{"compound": "polar tetragonal (P4mm) BaTiO3(001) slab between the (001) faces of two short-circuited rhodium electrodes", "system": "17 cation planes thick, ending in BaO, fcc Rh strained to fit the film, abrupt single-domain model", "method": "TASK on r²SCAN+rVV10 geometries", "remark": "the same calculation in HSE06 missed its lab check", "Φn (P pointing away from the interface) [eV]": 0.48, "electron SBH at the interface on the head side of the polarization vector [eV]": 0.84, "hole injection barrier at the electrode from which the polarization points away [eV]": 2.15, "EF − EV at the interface that the polarisation points towards [eV]": 1.79}
{"compound": "pair of neutral Ca and Tl atoms in vacuum", "system": "lowest state found, E(AB) − E(A) − E(B)", "method": "scalar-relativistic LDA", "remark": "not checked against measurements; lacks spin-orbit coupling, which matters here", "V(r = 2.8 Å) [eV]": -0.804}
{"compound": "silicon", "space_group": "Fd-3m, No. 227", "system": "Au on Si's site at the Lomer edge dislocation, Burgers vector 1/2⟨110⟩, line along ⟨110⟩, glide plane (001), core structure: 5/7 ring, one defect per 15.4 Å of line", "method": "r2SCAN", "remark": "this method missed its lab check; the crystal between the cell's cores is strongly sheared", "Eb to the dislocation (Eb > 0 attractive), EF − E_VBM = 0.21 eV [eV]": 1.08, "Eb to the dislocation (Eb > 0 attractive), EF − E_VBM = 0.54 eV [eV]": 1.28}
{"compound": "clean Si0.25Ge0.75(001)-2×1", "system": "band of the symmetric Si-H stretch of SiH2 bonded to two Si (one mode per cell) at the reacting site after the step Si2H6(g) → Si2H5* + H* (at the two atoms of one dimer (bare Si and bare Si)), 2.5 nm² cell", "method": "PBEsol", "remark": "not checked against measurements; the product may have lower forms", "IR intensity per cell with the field normal to the surface [km/mol]": 18}
{"compound": "gaseous Pd(C5Me5)2", "method": "ωB97M(2)//PBE0-D3(BJ)", "remark": "a ground state's spin is unsure", "energy of the triplet above the singlet [kJ mol⁻¹]": 27.7}
{"compound": "tungsten", "space_group": "Pm-3n, No. 223", "system": "F_i defect, F2 partial pressure of 1 bar, provided no compound precipitates", "method": "r2SCAN", "remark": "not checked against measurements", "base-10 logarithm of the solid solubility of fluorine at 100 °C in atoms per matrix atom": -32.1, "base-10 logarithm of the solid solubility of fluorine at 400 °C in atoms per matrix atom": -19.8, "base-10 logarithm of the solid solubility of fluorine at 800 °C in atoms per matrix atom": -14.0}
{"compound": "zinc oxide", "system": "As_Zn defect, charge +2, spin 1/2, about C3v symmetry, nucleus: Zn with 4 O at 1.93 to 2.09 Å, 3.33 Å from the atom with the most spin, mean of 6 alike", "method": "PBEsol on HSE06 geometries", "remark": "this charge is never the stable one", "zinc-67 nuclear quadrupole coupling constant (NQCC) [MHz]": 23.8, "net unpaired spin inside the atomic Voronoi polyhedron [electrons]": 0.009}
{"compound": "ZrO2:Ti (Pca2₁, Ti on 6.25% of cation sites)", "system": "(001) layer strained biaxially by -3%, random alloy modelled by a single Zr30Ti2O64 SQS, no domain walls, long axis as 1 and polarization direction as 3, fluorite taken as the nonpolar reference", "method": "r2SCAN", "remark": "not checked against measurements", "piezoelectric coefficient e31 [C/m2]": -1.03, "piezoelectric coefficient e32 [C/m2]": -2.33, "piezoelectric coefficient e15 [C/m2]": -0.08, "piezoelectric coefficient e24 [C/m2]": 0.96}
{"compound": "RuAl", "space_group": "Pm-3m", "system": "free-standing 0.63 nm thick (110) film, 3 atomic layers, with 7.9 H atoms/nm² adsorbed in an ordered layer on the top face", "method": "PBEsol on rescaled r²SCAN geometries", "remark": "not checked against measurements", "adsorption energy per H atom relative to ½ H2 (negative = bound, no ZPE) [eV]": -0.92}
{"compound": "amorphous indium gallium zinc oxide with an atomic ratio of In:Ga:Zn = 4:1:1", "system": "O atom (bonded to 4 In at 2.07 to 2.20 Å), defect-free, melt-quenched sample 1", "method": "HSE06 on r²SCAN geometries", "remark": "such values missed their lab check; a learned potential made the glass; the sign means little, as η is near 1", "oxygen-17 quadrupolar coupling C_Q [MHz]": -1.13}
{"compound": "restructured, hydroxylated h-La2O3(0001) surface bearing OH, after OH-to-F exchange at 2.5 sites per nm²", "system": "reaction OH(surface) + 1/2 F2(g) → F(surface) + 1/2 O2(g) + 1/2 H2(g), surface unit cell of 1.20 nm²", "method": "rev-vdW-DF2//r²SCAN+rVV10", "remark": "not checked against measurements", "mean reaction energy between zero coverage and this coverage [eV]": -1.16}
{"compound": "one Xe atom on free-standing monolayer h-BN with a triangular nine-atom hole (six B and three N) whose 9 rim atoms each carry one H", "system": "in its physisorption well", "method": "r²SCAN+rVV10", "guest–midplane distance [Å]": 2.20, "distance to the centre of the defect measured parallel to the sheet [Å]": 1.23, "partial charge on Xe (Bader) [e]": 0.01, "closest Xe···H contact distance between guest and sheet [Å]": 3.15, "closest Xe···N contact distance between guest and sheet [Å]": 3.76, "largest sheet-atom displacement [Å]": 0.05}
{"compound": "intermediate of the gas-phase reaction MoCl5 + Si(NH2)3 → MoCl4 + SiCl(NH2)3", "system": "triplet, with both the old and the new bonds, off the path; second reactant: a molecular model of a K centre, which is a threefold Si with an unpaired electron; surface modeled: silicon nitride", "method": "ωB97X-D3(BJ)", "distance between the Mo and Cl atoms whose bond is broken in the reaction [Å]": 2.41, "Mayer bond index of the Mo-Cl bond that the reaction cleaves": 0.61, "Si-Cl bond distance (bond that forms during the reaction) [Å]": 2.25, "Mayer bond order of the Si–Cl bond formed in the reaction": 0.67}
{"compound": "dissociation step *Al(C2H5)F2 → *AlF2 + *C2H5 on the (110) facet of CoAl terminated by both Al and Co", "method": "harmonic transition-state theory on RPBE//rev-vdW-DF2", "remark": "an earlier saddle may be higher; no saddle was found on the path", "log10 k_fwd (s⁻¹) at 200 °C": 7.9, "log10 k_fwd (s⁻¹) at 300 °C": 8.8, "log10 k_fwd (s⁻¹) at 400 °C": 9.4, "300 °C reverse rate constant per site at unit coverages, log10(k/s⁻¹)": 8.2, "log10 of the reaction probability per gas-surface collision at 300 °C": -1.6}
{"compound": "gas-phase reaction InMe3 → InMe2 + Me", "method": "a collision-limit estimate on ωB97M-V//PBE0-D3(BJ)", "remark": "not checked against measurements", "upper-limit estimate of log10(k∞ / s⁻¹) at T = 200 °C": -11.5, "upper-limit estimate of log10(k∞ / s⁻¹) at T = 300 °C": -6.3, "upper-limit estimate of log10(k∞ / s⁻¹) at T = 400 °C": -2.6}
{"compound": "β-silicon nitride", "space_group": "P6_3/m, No. 176", "system": "Sb_N defect, N sublattice position coordinated by 3 Si atoms, mean separation 1.74 Å, total spin magnetization 1 μB (charge state +3), 0 μB (charge state +2), metastable state of the +2 defect", "method": "r2SCAN", "remark": "it has rearranged away from the named sites; such values missed their lab check", "emission linewidth at 0 K for electron capture by the +3 charge state [eV]": 0.51}
{"compound": "wurtzite-structure AlN containing 25 at.% zinc and 12.5 at.% tantalum relative to total cations", "system": "no applied stress, one SQS realization with cell contents Al30Zn12Ta6N48, uniformly poled (one domain)", "method": "LDA", "remark": "the same calculation in r2SCAN+rVV10 missed its lab check", "piezoelectric strain constant d33 [pm/V]": 10.7, "piezoelectric strain constant d31 [pm/V]": -4.0, "piezoelectric strain constant d15 [pm/V]": -3.5, "effective d33,f of a film clamped by its substrate, along c [pm/V]": 7.23}
{"compound": "the gas-phase dissociative electron attachment e⁻ + HfF(NH2) → HfF + NH2⁻", "method": "r²SCAN-D4//ωB97X-D3(BJ)", "remark": "not checked against measurements; the spin-orbit correction may lower a closed shell slightly too much", "thermochemical threshold Eth(0 K) [eV]": 3.84}
{"compound": "the reaction Ni(CH2CHCH)* → Ni* + CH2CHCH* on Al/Ni-terminated NiAl(110)", "method": "harmonic transition-state theory on optB88-vdW//rev-vdW-DF2", "remark": "the same calculation in rev-vdW-DF2 missed its lab check on barriers", "log10 k_fwd (s⁻¹) at 200 °C": 4.2, "log10 k_fwd (s⁻¹) at 300 °C": 5.7, "log10 k_fwd (s⁻¹) at 400 °C": 6.8, "300 °C reverse rate constant per site at unit coverages, log10(k/s⁻¹)": 10.1}
{"compound": "bare cubic TaN(100), distorted", "system": "butylphosphonic acid adsorbed, 1.54 nm² surface unit cell", "method": "r²SCAN+rVV10", "remark": "not checked against measurements; a structure isn't fully relaxed; the adsorbed molecule has all but reacted; the ideal slab's distortion is peculiar to this cell", "adsorption energy of the intact molecule, negative when bound [eV]": -2.79}
{"compound": "the aqueous conversion of [Cu(NCS)(H2O)3] (distorted tetrahedral, singlet, ligand bound by 1 N) to [Cu(NCS)(H2O)] (linear, singlet, ligand bound by 1 N)", "system": "balanced by liquid water; ligand, in any protonation state: thiocyanate", "method": "ωB97M-V/SMD//B3LYP-D4 with no outer waters", "remark": "not checked against measurements", "standard Gibbs free energy change at 25 °C [kJ mol⁻¹]": -12.6}
{"compound": "bare Ru(0001) surface", "system": "reaction Ru(C6H6)(chd) → Ru(chd)* + C6H6* (Ru(C6H6)(chd) = (benzene)(1,3-cyclohexadiene)ruthenium) at a full inhibitor layer of (dimethylamino)trimethylsilane (bound by SiMe3(NMe2) → SiC5H14N* + ½ H2; 1.9 per nm²), 1.57 nm² surface unit cell", "method": "r²SCAN+rVV10", "remark": "not checked against measurements; the inhibitors move aside, over an unknown barrier", "energy change of reaction from isolated reactants to adsorbed products [eV]": -1.07}
{"compound": "a-GaZnO (Ga:Zn = 1:1)", "system": "O atom (bonded to 2 Ga and 1 Zn; 3.90 Å from the defect) at interstitial H (charge +1; as a hydroxyl; nearest metals Zn at 2.4 Å, Zn at 2.4 Å, Zn at 2.5 Å, Ga at 2.6 Å and Ga at 2.7 Å)", "method": "r2SCAN", "remark": "not checked against measurements; a learned potential made the glass; includes a lasting rearrangement of the glass; without the cell's charged background, about 0.2 eV higher per unit of positive charge; with the core hole its sign may differ", "initial-state oxygen 1s core-electron binding energy minus its mean value in the film without defects [eV]": 0.31, "initial-state ΔBE(O 1s) vs. the same atom without the defect [eV]": 0.66}
{"compound": "the aqueous oxidation of the Si-Ge bond of Si(GeH3)(OH)2-GeH3 (a cluster model of SiGe) by H2O2 with HCl", "system": "3 further explicit waters, etchant at 1 mol/L, its parts already together, multistep oxidation", "method": "ωB97M-V/SMD//B3LYP-D4", "remark": "this method missed its lab check; ωB97M-V's barriers for Ge and SiGe are far above those from measured etch rates", "gas-phase electronic contribution to ΔG‡ at 25 °C [kJ mol⁻¹]": 20.8, "implicit solvation contribution to the free energy barrier at 25 °C [kJ mol⁻¹]": 20.3, "zero-point component ΔE_ZPE of the Gibbs activation energy at 25 °C [kJ mol⁻¹]": -2.0, "thermal contribution to the activation enthalpy (excluding zero-point energy) at 25 °C [kJ mol⁻¹]": -0.9, "contribution of the entropy of activation to ΔG‡ at 25 °C (−TΔS‡) [kJ mol⁻¹]": 57.0}
{"compound": "gaseous SeCl(NCO)", "system": "name: chloro(isocyanato)selenium", "method": "binary-encounter-Bethe (BEB) theory on Hartree-Fock orbitals with an ωB97M-V threshold", "remark": "not checked against measurements", "maximum total EI cross section [Å²]": 10.5, "electron energy at the ionization cross section maximum [eV]": 78}
{"compound": "hafnium silicate", "space_group": "I4_1/amd, No. 141", "system": "(Vac_O + Vac_Si) complex, charge -1, spin 1/2, about C1 symmetry, nucleus: O with 2 Hf at 2.05 to 2.13 Å and 1 O at 2.22 Å, with the most spin", "method": "r²SCAN on HSE06 geometries", "remark": "this charge is never the stable one; in a test radical the isotropic part was over 25% off the all-electron value", "a_iso(¹⁷O) [MHz]": -113, "anisotropic ¹⁷O hyperfine coupling constant b (A∥ = a + 2b) [MHz]": -127}
{"compound": "CHNH2* → CHNH* + H* on Co/Si-terminated CoSi(100)", "method": "r²SCAN+rVV10//rev-vdW-DF2", "remark": "not checked against measurements; the slab's lower magnetic state isn't used", "ΔE_rxn (species adsorbed separately) [eV]": 0.31}
{"compound": "layered hexagonal phase of Al0.75Sc0.25N with an indium cation fraction of 12.5%, constrained to stay flat", "system": "0 GPa, Al30Sc12In6N48 quasirandom supercell, single configuration", "method": "PBEsol", "remark": "not checked against measurements", "energy difference from the wurtzite phase, E − E_wurtzite [meV per formula unit]": 122.0}
{"compound": "MoBr4 on the (110) surface of molybdenum precovered with 14.3 zinc atoms per nm²", "system": "1.12 nm² surface supercell", "method": "rev-vdW-DF2", "remark": "this method missed its lab check on clean surfaces", "energy of adsorption (negative = exothermic) [eV]": -2.35}
{"compound": "amorphous InGaZnO4", "system": "O atom (neighbours In at 2.07 Å (which has 6 O), In at 2.12 Å (6 O), In at 2.21 Å (6 O)), no defects, quench #6, broadening = 1 eV, energy calibrated to expt. ZnO peak", "method": "r²SCAN with a full core hole", "remark": "not checked against measurements; a learned potential made the glass", "O K-edge absorption intensity at the top of peak 1 of 2 (as a cross section) [Mb]": 1.09, "oxygen K-edge photoabsorption cross section at peak 2 of 2 [Mb]": 0.80}
{"compound": "surface-hydroxylated m-HfO2(-111) (2.3 OH_t and 2.3 OH_br per nm²)", "system": "O atom (in HMoO3; bonded to Mo, and to Hf of the surface; one of 2 alike) of the adsorbed product of the step O-MoO2Cl* + H2O → O-MoO2(OH)* + HCl (earlier: MoO2Cl2 binds at O-H and loses Cl as HCl), coverage 0.76 × 10¹⁴ cm⁻²", "method": "PBEsol ΔSCF on r²SCAN+rVV10 geometries", "remark": "its lab check passed, but had no case like this; the product may have lower forms", "BE(O 1s) relative to E_vac of the surface prior to adsorption (single-line experimental calibration) [eV]": 535.96, "binding energy offset of the oxygen 1s photoemission peak from the substrate's own peak [eV]": 0.61}
{"compound": "surface step cyclo[C(CH2CH3)(SiI2)CHCHCHCH]* → cyclo[C(CH2CH3)(SiI)CHCHCHCH]* + I* on the Ru/Si-terminated CsCl-type RuSi(110) surface", "method": "r²SCAN+rVV10//rev-vdW-DF2", "remark": "the same calculation in rev-vdW-DF2 missed its lab check", "transition-state energy relative to the adsorbed reactant [eV]": 0.27}